Computed values

Formula & Symmetry & Theory & Absorption of a small sphere in water (400 to 700 nm) [μm²/μm³] & Absorption of a small sphere in water (700 to 1350 nm) [μm²/μm³] \\
\hline
ErCu4Ag & F-43m & DFT-r2SCAN & 21 & 7.2 \\